Simulation summary

Crystal & Case & Method & Remark & Result \\
\hline
In impurity at the (11-21) symmetric tilt boundary with [1-100] tilt axis in hexagonal close-packed Ru & solute on the Ru site 3.2 Å away from the interface plane, boundary area of 0.84 nm² per solute atom & DFT-r2SCAN & this method missed its lab check & segregation energy from a substitutional site in bulk Ru (negative if bound) -0.09 eV \\
Ni at the Ru(0001)/TiN(111) coincidence interface with N-terminated TiN & one solute per 1.01 nm² of interface, lattice-matched at 16:13 surface cells with a 13.9° twist, mismatch strain of 0.3% and 0.3% taken up by TiN & DFT-PBEsol & not checked against measurements; an idealized interface, with no sites tried inside the TiN & segregation energy from a substitutional site in bulk Ru (negative if bound) (most stable site) -0.51 eV \\
Pd impurity at the coincidence-matched Ru(0001)/Ta(110) (bcc) heterointerface & Γ = 1/0.76 atoms/nm², 6:5 interface supercell, twisted by 19.5°, Ta lattice strained 0.2% and -1.8% & DFT-PBEsol & not checked against measurements; an idealized interface, with no sites tried inside the Ta & segregation energy from a substitutional site in bulk Ru (negative if bound) (most stable site) -0.50 eV \\
Pd-segregated Ru(0001)/α-quartz SiO2(0001) coincidence interface, O-terminated & solute occupying the most open Ru site, one per 0.82 nm², surface cells matched 13:4, rotated by 13.9°, SiO2 strained -0.9% and -0.9% & DFT-r2SCAN & not checked against measurements; an idealized interface, with no sites tried inside the SiO2 & segregation energy from a substitutional site in bulk Ru (negative if bound) -0.82 eV \\
Hf at the coincidence interface of Ru(0001) with β-Si3N4(0001) & one solute per 1.58 nm² of interface, lattice-matched at 25:3 surface cells with a 30° twist, mismatch strain of 2.6% and 2.6% taken up by Si3N4 & DFT-r2SCAN & not checked against measurements; an idealized interface, with no sites tried inside the Si3N4 & segregation energy from a substitutional site in bulk Ru (negative if bound) (most stable site) -1.87 eV \\
silver at the coincidence-lattice interface between Ru(0001) and the Si-terminated (111) face of cubic 3C-SiC & one solute per 0.76 nm² of interface, lattice-matched at 4:3 surface cells with a 30° twist, mismatch strain of 1.4% and 1.4% taken up by SiC & RPBE & not checked against measurements; an idealized interface, with no sites tried inside the SiC & segregation energy from a substitutional site in bulk Ru (negative if bound) (most stable site) -1.00 eV \\